MgZnPb2Br8 (C2/m), -3% uniaxial strain along [010]; rVV10; lowest ω_opt(Γ) (< 0 if imaginary): 27.13 1/cm